First-principles data

Ru (P63/mmc), Si migration by the vacancy mechanism, on Ru's site, paired with a vacancy of Ru by RPBE on r2SCAN geometries (remark: not checked against measurements) -> E_m in the (001) plane 1.60 eV, upper bound on the 3D migration barrier 1.61 eV, energy of the highest solute–vacancy exchange transition state above the lowest-energy solute–vacancy pair 0.58 eV, vacancy–solute binding energy, positive for attraction 0.30 eV
gaseous SiH2I2 by PBE0-D3(BJ) -> d(Si-I) 2.43 Å, d(Si-H) 1.48 Å
complex of one oxygen vacancy and 2 hydrogen atoms near the a-HfO2/a-In2O3 interface, 2.0 Å from interface 1 on the amorphous HfO2 side by r2SCAN (remark: one site in one model; shallow levels aren't counted; the passivant doesn't stay bonded at the defect) -> only stable charge state within the gap of amorphous In2O3 4 e
monoclinic HfO2 (P2_1/c), substitutional fluorine impurity at the oxygen site adjacent to a hydrogen interstitial, charge +1, spin 1/2, on the O site with 3 Hf at a mean 2.08 Å, about C1 symmetry, nucleus: O with 4 Hf at 2.12 to 2.29 Å, 2.13 Å from the atom with the most spin by HSE06 (remark: this charge is never the stable one; the sign means little, as η is near 1) -> eQV_zz/h at the ¹⁷O nucleus 0.39 MHz, η_Q 1
TaH(CH3)3Cl(a) + H(a) → Ta(CH3)3Cl(a) + H2(a) on Al3Ta(110) (Al-terminated) by rev-vdW-DF2 (remark: this method puts whole depositions too far uphill) -> reaction energy at infinite separation of the adsorbed species 0.01 eV
clean Mo(110) surface, MoCl5 adsorbed on a full inhibitor layer of 1-octanethiol (bound by OctSH → C8H17S* + ½ H2; 5.9 per nm²), 1.54 nm² supercell by transition-state theory on optB88-vdW//r2SCAN+rVV10 (remark: not checked against measurements; the adsorbed precursor is ionized, so this holds only at about one per cell; with estimated vibrations) -> k_B T² d ln k_des/dT for molecular desorption at 400 °C 1.06 eV, log10 of the rate constant for non-dissociative desorption in s⁻¹ at 250 °C 6.6, log10 of the rate constant for non-dissociative desorption in s⁻¹ at 400 °C 8.9, log10 of the rate constant for non-dissociative desorption in s⁻¹ at 550 °C 10.4
amorphous InGaZnO4 (cooled at 270 K/ps), O atom (bonded to 1 In and 2 Ga at 1.81 to 2.13 Å), defect-free, quenched sample 4 by r2SCAN (remark: such values missed their lab check; a learned potential made the glass) -> ¹⁷O quadrupole coupling constant (C_Q) 4.38 MHz, asymmetry parameter η of the electric field gradient tensor 0.63
In-Ga-Zn oxide (amorphous, 10:1:1 metal atomic ratio), O atom (bonded to 2 In and 1 Ga; 2.69 Å from the defect) at an O vacancy holding two H (charge 0; as two H on metals; the missing O was bonded to 3 In; nearest metals In at 1.7 Å, In at 2.3 Å, In at 2.3 Å, In at 3.1 Å and In at 3.6 Å) by r2SCAN (remark: such values missed their lab check; a learned potential made the glass) -> ¹⁷O quadrupole coupling constant (C_Q) 4.32 MHz, asymmetry parameter η of the electric field gradient tensor 0.76